Simulation summary

r²SCAN predicts that a (010)-oriented surface of Zr₃NiPt₂ZnAl₂ in Amm2 (terminated by Al over ZrNiZn) has a work function of 4.06 eV.